Computed values

Crystal & Symmetry & Method & Remark & ΔE$_{mix}$ vs. I$\bar{4}$2m BeCu$_2$SnTe$_4$ and I$\bar{4}$2m BeAg$_2$SnTe$_4$ [meV/atom] \\
\hline
tetragonal BeCuAgSnTe$_4$ & I$\bar{4}$ & PBEsol+D3(BJ) & doubtful: it includes the strain energy of another functional's geometry & -6.394 \\